Computed values

YCo2NiB (P4/mmm) (fixed YRh2NiB cell) was studied in PET-OMat-S (machine-learned potential), where its frequency of the lowest Γ-point optical mode (negative values denote imaginary frequencies) equals 58.59 cm⁻¹.

InGaSeTe (P3m1) ((0001) plane strained biaxially by -0.5%) was studied in r²SCAN+D3(BJ), where its cell length a equals 4.020 Å, its length of lattice vector c equals 17.07 Å, its calculated density equals 5.438 g/cc, its average distance from each atom to its closest neighbor equals 2.624 Å, its smallest first-neighbour distance of selenium equals 2.548 Å and its distance from Se to its farthest first-shell neighbor equals 2.644 Å.

Within HSE06, YScSeS (Pm) is found to have a volume per atom of 20.7 Å³/atom.

anhydrite (anhydrous calcium sulfate) (Cmcm) was studied in HSE06, where its calculated minimum direct band gap equals 8.602 eV.